Computed values

With r2SCAN+rVV10, we obtain for melt-quenched amorphous Ge26As39S35 (at.%) (remark: a learned potential made the glass; this method failed its lab check; its conductivities tend to be low) a κ_AF at 100 K of 0.170 W/mK, a κ_AF at 150 K of 0.186 W/mK, a κ_AF at 200 K of 0.193 W/mK, a κ_AF at 250 K of 0.197 W/mK, a κ_AF at 400 K of 0.202 W/mK and a κ_AF at 500 K of 0.203 W/mK.

Calculations on amorphous Sb36Se33Te31 with r2SCAN+rVV10 (remark: a learned potential made the glass; this method failed its lab check; its conductivities tend to be low) yield a κ_AF at 100 K of 0.152 W/mK, a κ_AF at 150 K of 0.160 W/mK, a κ_AF at 200 K of 0.163 W/mK, a κ_AF at 250 K of 0.165 W/mK, a κ_AF at 400 K of 0.166 W/mK and a κ_AF at 500 K of 0.167 W/mK.

With r2SCAN+rVV10, we obtain for melt-quenched amorphous Si5Te49Se46 (at.%) (remark: a learned potential made the glass; this method failed its lab check; its conductivities tend to be low) a κ_AF at 100 K of 0.125 W/mK, a κ_AF at 150 K of 0.130 W/mK, a κ_AF at 200 K of 0.131 W/mK, a κ_AF at 250 K of 0.132 W/mK, a κ_AF at 400 K of 0.133 W/mK and a κ_AF at 500 K of 0.133 W/mK.

With r2SCAN+rVV10, we obtain for melt-quenched amorphous Ta2O5–TiO2 (57.5 mol% Ta2O5, 42.5 mol% TiO2) (remark: a learned potential made the glass; this method failed its lab check; its conductivities tend to be low) a κ_AF at 100 K of 0.383 W/mK, a κ_AF at 150 K of 0.526 W/mK, a κ_AF at 200 K of 0.629 W/mK, a κ_AF at 250 K of 0.705 W/mK, a κ_AF at 400 K of 0.838 W/mK and a κ_AF at 500 K of 0.882 W/mK.

With r2SCAN+rVV10, we obtain for amorphous Al51Ta49 oxide (remark: a learned potential made the glass; this method failed its lab check; its conductivities tend to be low) a κ_AF at 100 K of 0.346 W/mK, a κ_AF at 150 K of 0.494 W/mK, a κ_AF at 200 K of 0.606 W/mK, a κ_AF at 250 K of 0.691 W/mK, a κ_AF at 400 K of 0.841 W/mK and a κ_AF at 500 K of 0.892 W/mK.

With r2SCAN+rVV10, we obtain for melt-quenched amorphous La2O3–Al2O3–TiO2 (45.7 mol% La2O3, 26.7 mol% Al2O3, 27.6 mol% TiO2) (remark: a learned potential made the glass; this method failed its lab check; its conductivities tend to be low) a κ_AF at 600 K of 0.864 W/mK.

With r2SCAN+rVV10, we obtain for amorphous Hf40Ba34La26 oxide (remark: a learned potential made the glass; this method failed its lab check; its conductivities tend to be low) a κ_AF at 600 K of 0.675 W/mK.

Calculations on melt-quenched amorphous Ta2O5–Bi2O3 (61 mol% Ta2O5, 39 mol% Bi2O3) with r2SCAN+rVV10 (remark: a learned potential made the glass; this method failed its lab check; its conductivities tend to be low) yield a κ_AF at 100 K of 0.313 W/mK, a κ_AF at 150 K of 0.420 W/mK, a κ_AF at 200 K of 0.500 W/mK, a κ_AF at 250 K of 0.560 W/mK, a κ_AF at 400 K of 0.659 W/mK and a κ_AF at 500 K of 0.690 W/mK.

Calculations on melt-quenched amorphous In50Te33.33Sb16.67 with r2SCAN+rVV10 (remark: a learned potential made the glass; this method failed its lab check; its conductivities tend to be low) yield a κ_AF at 100 K of 0.172 W/mK, a κ_AF at 150 K of 0.179 W/mK, a κ_AF at 200 K of 0.182 W/mK, a κ_AF at 250 K of 0.183 W/mK, a κ_AF at 400 K of 0.184 W/mK and a κ_AF at 500 K of 0.184 W/mK.

Calculations on melt-quenched amorphous In2O3–Al2O3–Ga2O3–SnO2 (61.7 mol% In2O3, 15 mol% Al2O3, 10.3 mol% Ga2O3, 13.1 mol% SnO2) with r2SCAN+rVV10 (remark: a learned potential made the glass; this method failed its lab check; its conductivities tend to be low) yield a κ_AF at 100 K of 0.409 W/mK, a κ_AF at 150 K of 0.536 W/mK, a κ_AF at 200 K of 0.625 W/mK, a κ_AF at 250 K of 0.687 W/mK, a κ_AF at 400 K of 0.783 W/mK and a κ_AF at 500 K of 0.811 W/mK.

Calculations on melt-quenched amorphous Al2O3–SiO2 (85.2 mol% Al2O3, 14.8 mol% SiO2) with r2SCAN+rVV10 (remark: a learned potential made the glass; this method failed its lab check; its conductivities tend to be low) yield a κ_AF at 100 K of 0.559 W/mK, a κ_AF at 150 K of 0.911 W/mK, a κ_AF at 200 K of 1.19 W/mK, a κ_AF at 250 K of 1.39 W/mK, a κ_AF at 400 K of 1.74 W/mK and a κ_AF at 500 K of 1.86 W/mK.

Calculations on amorphous As23In7S70 with r2SCAN+rVV10 (remark: a learned potential made the glass; this method failed its lab check; its conductivities tend to be low) yield a κ_AF at 100 K of 0.151 W/mK, a κ_AF at 150 K of 0.165 W/mK, a κ_AF at 200 K of 0.172 W/mK, a κ_AF at 250 K of 0.175 W/mK, a κ_AF at 400 K of 0.180 W/mK and a κ_AF at 500 K of 0.181 W/mK.

With r2SCAN+rVV10, we obtain for melt-quenched amorphous Ge13Sb35Te25Se27 (at.%) (remark: a learned potential made the glass; this method failed its lab check; its conductivities tend to be low) a κ_AF at 600 K of 0.159 W/mK.

With r2SCAN+rVV10, we obtain for melt-quenched amorphous B11H8N21Si60 (2.279 g/cc) (remark: a learned potential made the glass; the alloy has partly unmixed; this method failed its lab check; its conductivities tend to be low) a κ_AF at 600 K of 0.776 W/mK.

Calculations on melt-quenched amorphous In2O3–SnO2–ZnO–WO3 (25.8 mol% In2O3, 28.9 mol% SnO2, 27.7 mol% ZnO, 17.6 mol% WO3) with r2SCAN+rVV10 (remark: a learned potential made the glass; this method failed its lab check; its conductivities tend to be low) yield a κ_AF at 600 K of 0.806 W/mK.

With r2SCAN+rVV10, we obtain for amorphous Ta63Hf37 oxide (remark: a learned potential made the glass; this method failed its lab check; its conductivities tend to be low) a κ_AF at 100 K of 0.370 W/mK, a κ_AF at 150 K of 0.496 W/mK, a κ_AF at 200 K of 0.589 W/mK, a κ_AF at 250 K of 0.658 W/mK, a κ_AF at 400 K of 0.777 W/mK and a κ_AF at 500 K of 0.816 W/mK.

Calculations on melt-quenched amorphous HfO2–SiO2–BaO–TiO2 (50 mol% HfO2, 24 mol% SiO2, 15 mol% BaO, 11 mol% TiO2) with r2SCAN+rVV10 (remark: a learned potential made the glass; this method failed its lab check; its conductivities tend to be low) yield a κ_AF at 100 K of 0.317 W/mK, a κ_AF at 150 K of 0.422 W/mK, a κ_AF at 200 K of 0.502 W/mK, a κ_AF at 250 K of 0.560 W/mK, a κ_AF at 400 K of 0.659 W/mK and a κ_AF at 500 K of 0.692 W/mK.

With r2SCAN+rVV10, we obtain for melt-quenched amorphous ZrO2–HfO2–La2O3 (62.7 mol% ZrO2, 29.2 mol% HfO2, 8.1 mol% La2O3) (remark: a learned potential made the glass; this method failed its lab check; its conductivities tend to be low) a κ_AF at 100 K of 0.442 W/mK, a κ_AF at 150 K of 0.621 W/mK, a κ_AF at 200 K of 0.750 W/mK, a κ_AF at 250 K of 0.840 W/mK, a κ_AF at 400 K of 0.978 W/mK and a κ_AF at 500 K of 1.02 W/mK.

With r2SCAN+rVV10, we obtain for amorphous La36Ge9Te55 oxide (remark: a learned potential made the glass; this method failed its lab check; its conductivities tend to be low) a κ_AF at 600 K of 0.539 W/mK.

With r2SCAN+rVV10, we obtain for melt-quenched amorphous SiO2–CaO (85 mol% SiO2, 15 mol% CaO) (remark: a learned potential made the glass; this method failed its lab check; its conductivities tend to be low) a κ_AF at 600 K of 1.07 W/mK.

With r2SCAN+rVV10, we obtain for amorphous Si61Bi39 oxide (remark: a learned potential made the glass; this method failed its lab check; its conductivities tend to be low) a κ_AF at 600 K of 0.574 W/mK.

With r2SCAN+rVV10, we obtain for melt-quenched amorphous HfO2–Nb2O5 (96.9 mol% HfO2, 3.1 mol% Nb2O5) (remark: a learned potential made the glass; this method failed its lab check; its conductivities tend to be low) a κ_AF at 100 K of 0.422 W/mK, a κ_AF at 150 K of 0.588 W/mK, a κ_AF at 200 K of 0.717 W/mK, a κ_AF at 250 K of 0.811 W/mK, a κ_AF at 400 K of 0.965 W/mK and a κ_AF at 500 K of 1.01 W/mK.

With r2SCAN+rVV10, we obtain for amorphous Hf62Ta22Si16 oxide (remark: a learned potential made the glass; this method failed its lab check; its conductivities tend to be low) a κ_AF at 600 K of 0.874 W/mK.

Calculations on amorphous Si76Al24 oxynitride with 18% N with r2SCAN+rVV10 (remark: a learned potential made the glass; this method failed its lab check; its conductivities tend to be low) yield a κ_AF at 600 K of 1.25 W/mK.